Simulation summary

Q: What does DFT-HSE06 give for an O vacancy with added NH near the a-SiO2/a-InGaZnO4 interface (1.6 Å into the a-SiO2 from interface 1) (remark: one site in one model; one charge is only metastable; the passivant doesn't stay bonded at the defect; this method missed its lab check)?
A: The E_t − E_v (+1/0), a-InGaZnO4 is -0.26 eV.

Task: estimate the DFT-r2SCAN result for a Ga atom (bonded to 4 O; 3.94 Å from the defect) at an O vacancy holding one H (charge -1; as H on metal; the missing O was bonded to 4 Ga; nearest metals Ga at 1.4 Å, Ga at 1.8 Å, Ga at 2.3 Å, Ga at 2.5 Å and Ga at 3.3 Å) in amorphous In-Ga-O with In:Ga = 1:5 (remark: not checked against measurements; a learned potential made the glass; it may ionize in a larger cell; metals trap two of the electrons, and in HSE06 such forms are almost never as stable as charge +1; without the cell's charged background, about 0.2 eV higher per unit of positive charge; with the core hole its sign may differ).
Answer: Ga 1s XPS binding energy shift (initial-state approximation) referenced to the mean of all Ga sites in the defect-free film 0.11 eV and Ga 1s BE shift (initial state only, same atom, defective minus pristine) -0.09 eV

Q: What does r2SCAN+rVV10 give for the reaction PH3(g) → PH2* + H* (dissociative adsorption; PH2 goes to the Ga atom and H to the P atom) at two bonded surface atoms (bare Ga and bare P) on clean GaAs(110) (1.35 nm² cell)?
A: The Bader net atomic charge on the reacting Ga atom, transition state is 0.79 e and the Bader net atomic charge on the reacting H atom, transition state is 0.04 e.

Q: What does RPBE on r2SCAN geometries give for the recoil ejection of SiH from the surface of Si0.5Ge0.5(100)-2×1 passivated with one hydrogen atom per dimer atom (kick along the outward normal to the group SiH as a whole, which has 2 Si-Ge and 1 Si-Si bonds to the surface and whose Si lies 1.50 Å below the highest atom, 1.22 nm² cell at 0 K) (remark: not checked against measurements)?
A: The frozen-fragment dissociation energy for loss of neutral SiH is 5.95 eV.

Q: What does DFT-HSE06 give for Si_Hf near the interface of amorphous SiO2 capped with orthorhombic Hf0.5Zr0.5O2(100) (at a depth of 0.1 Å in amorphous SiO2 from interface 1, 6-fold coordinated by O) (remark: one site in one model; a metastable level; includes a wider rearrangement of the stack; not converged with the cell's size; this method missed its lab check)?
A: The trap level E_t(0/-1) referenced to E_V of orthorhombic Hf0.5Zr0.5O2 is 5.50 eV, the (0/-1) CTL below the CBM of orthorhombic Hf0.5Zr0.5O2 is 0.06 eV, the E_t − E_v (0/-1), a-SiO2 is 6.06 eV, the (0/-1) charge transition level below the CBM of amorphous SiO2 is 1.41 eV, the trap level E_t(-1/-2) referenced to E_V of orthorhombic Hf0.5Zr0.5O2 is 4.59 eV and the (-1/-2) CTL below the CBM of orthorhombic Hf0.5Zr0.5O2 is 0.97 eV.

Q: What does r2SCAN+rVV10 give for ZB AlN containing 12.5% magnesium and 12.5% zirconium (cation basis) (fully relaxed, single Al36Mg6Zr6N48 SQS) (remark: not checked against measurements)?
A: The ΔE relative to wurtzite is 41.2 meV per formula unit.

Q: What does ωB97M-V//r2SCAN+rVV10 give for the reaction Zr* + 4 F* + iPrOH(g) → ZrF3(OiPr)(g) + HF(g) at the added Zr atom (originally bonded to 6 F) on β-ZrF4(100) plus one ZrF4 formula unit (1.54 nm² slab cell) (remark: r2SCAN+rVV10 missed its lab check on which materials etch)?
A: The net reaction energy per atom removed is 2.37 eV.

Task: estimate the DFT-HSE06 result for the scandium-nitrogen pair (Sc_{Ga}–N_{i}) in GaN (charge +2, spin 1/2, about Cs symmetry, nucleus: Ga with 4 N at 1.91 to 2.01 Å, 4.54 Å from the atom with the most spin, mean of 2 alike).
Answer: site spin magnetisation (Voronoi-cell integration) 0.002 electrons, PAW-sphere p spin population of the atom 0.001 electrons and d-orbital spin population in the atom's PAW sphere 0.001 electrons

Q: What does HSE06 on r2SCAN+rVV10 geometries give for ZnO, layered hexagonal, buckling suppressed by constraint, Cd dopant on 25% of cation sites (film constrained in plane to the (0001) net of the wurtzite phase, equibiaxial strain 0%, alloy modeled by one Zn36Cd12O48 SQS) (remark: not checked against measurements)?
A: The film energy relative to the wurtzite-type film is 287.2 meV per formula unit.

Task: estimate the rev-vdW-DF2 result for SiH3N(CH3)2 on Si-terminated tetragonal MoSi2(112) in the presence of preadsorbed fluorine (14.5 × 10¹⁴ atoms/cm²) (slab cell with a surface area of 1.24 nm²) (remark: the surface itself rearranges; the layer has a lower arrangement that the search missed; may include a further rebuilding of the surface).
Answer: adsorbate net charge from Bader charge analysis 0.26 e, ΔΦ_ads -1.23 eV and highest harmonic wavenumber of the adsorbate 3037 cm^-1

Task: estimate the HSE06 on r2SCAN geometries result for an In atom (bonded to 6 O; 2.64 Å from the defect) at interstitial H (charge +1; as a hydroxyl; nearest metals In at 2.6 Å, In at 2.6 Å, In at 2.7 Å, Zn at 2.8 Å and Zn at 2.9 Å) in amorphous In-Zn-O with In:Zn = 2:1 (remark: such values missed their lab check, which had only other elements; a learned potential made the glass; the sign means little, as η is near 1).
Answer: ¹¹⁵In quadrupole coupling C_Q (eQV_zz/h) -118 MHz

Q: What does BEEF-vdW on rev-vdW-DF2 geometries give for an ordered monolayer of the phosphonic acid C8H19O3P (R-PO(OH)2 → RPO3H* + H*, R = octyl, H* on a surface anion) on bare tetragonal SrTiO3(001), SrO-ended (3.3 molecules per nm², 1 per cell) (remark: this kind of calculation missed its lab check; such changes were mostly too negative)?
A: The Φ_coated − Φ_uncoated (step in E_vac at zero band bending) is 2.01 eV.